{"formula": "Al₆CoIrNi₄", "sg": "I4mm", "case": "neutral Co_Ni center (site 1 of 4), 24-atom cell, μ_i = μ_i(pure element)", "xc": "vdW-DF-cx", "remark": "doubtful: it includes the strain energy of another functional's geometry", "ΔE_f [eV]": 0.14}
{"formula": "C40 TiSi2", "sg": "P6222", "case": "Cd substituting for Si, 16.7% Cd", "xc": "DFT (r2SCAN)", "unit cell dimension a [Å]": 4.831, "c lattice constant [Å]": 6.728, "⟨d⟩ from the doped site to its 10 NNs [Å]": 2.779, "per-atom volume change ΔV/V_0 [%]": 8.285}
{"formula": "AgMg₆Rh", "sg": "C2/m", "case": "In_Mg center (13-fold site), 1/24 substitution", "xc": "DFT (r2SCAN)", "unit cell dimension a [Å]": 6.491, "b [Å]": 6.523, "c lattice constant [Å]": 7.937, "⟨d⟩ from the doped site to its 13 NNs [Å]": 3.056, "per-atom volume change ΔV/V_0 [%]": 0.003}
{"formula": "K₂PbSe₄Sn₂ (010) surface", "sg": "C2/m", "case": "8.3 Å thick film", "xc": "DFT-PBEsol", "E_vac − E_CBM [eV]": 2.73}
{"formula": "Au₂Nb (10-10) surface", "sg": "P6/mmm", "case": "8.0 Å thick film", "xc": "hybrid DFT (HSE06)", "WF [eV]": 5.25}
{"formula": "Zr2TaGe2", "sg": "P4/mbm", "case": "(100) surface, 10.4 Å film", "xc": "r2SCAN+SOC", "density of electronic states g(E) within roughly 0.2 eV on either side of the Fermi level [states/eV per atom]": 0.748}
{"formula": "pyrite-type tin dioxide", "sg": "Pa-3", "case": "Ir_Sn center, 1/8 substitution", "xc": "vdW-DF2", "total magnetic moment per cell [Bohr magnetons]": 1.032, "maximum spin magnetic moment on a single atom [Bohr magnetons]": 0.612}
{"formula": "F₆K₂NaSc", "case": "(100) thin film, approx. thickness 12 Å, Br instead of the outermost F", "xc": "N12", "ionization energy [eV]": 6.94}
{"formula": "NNi₂Sn₂Sr₂ (010) surface", "sg": "C2/m", "case": "8.3 Å thick film", "xc": "hybrid DFT (HSE06)", "density of electronic states g(E) within roughly 0.2 eV on either side of the Fermi level [states/eV per atom]": 0.490}
{"formula": "chalcopyrite zinc tin phosphide", "sg": "I-42d", "case": "Co_Zn center, Co doping level: 25%", "xc": "PBEsol+SOC", "remark": "doubtful: the moment doesn't fit the electron count, so bands are partly filled on this k-mesh", "calculated energy gap between occupied and unoccupied states [eV]": 0.000}
{"formula": "Mo₅V₄ (110) surface", "sg": "C2/m", "case": "3.7 Å thick film", "xc": "DFT (r2SCAN)", "nearest-neighbor distance averaged over all atoms [Å]": 2.365, "slab thickness d between the centres of the outermost atoms [Å]": 2.205, "smallest interatomic separation [Å]": 2.233}
{"formula": "NiTi₂", "sg": "Fd-3m", "case": "Sc_Ti center (6-fold site), 1/16 substitution", "xc": "DFT (r2SCAN)", "density of electronic states g(E) within roughly 0.4 eV on either side of the Fermi level [states/eV per atom]": 1.145}
{"formula": "PdSb₃Zr₂", "sg": "P-4m2", "case": "Ti_Zr center, Ti doping level: 12.5%", "xc": "hybrid DFT (HSE06)", "density of electronic states g(E) within roughly 0.4 eV on either side of the Fermi level [states/eV per atom]": 0.389}
{"formula": "N₂TiV₂W (100) surface", "sg": "Imm2", "case": "5.9 Å thick film", "xc": "hybrid DFT (HSE06)", "WF [eV]": 3.88}
{"formula": "CFe₂PSc", "sg": "Cmcm", "case": "Zr_Sc center, 1/6 substitution", "xc": "HISS", "density of electronic states g(E) within roughly 0.4 eV on either side of the Fermi level [states/eV per atom]": 0.267}
{"formula": "Mn5Te6", "sg": "R-3", "xc": "DFT-PBEsol", "stiffness matrix element C33 [GPa]": 75.56, "stiffness matrix element C44 [GPa]": 42.32, "highest Γ-point phonon frequency of the simulation cell [cm⁻¹]": 195.0, "maximum spin magnetic moment on a single atom [Bohr magnetons]": 3.418, "Poisson's ratio (Hill)": 0.185, "longitudinal wave velocity of the polycrystalline aggregate [km/s]": 3.360}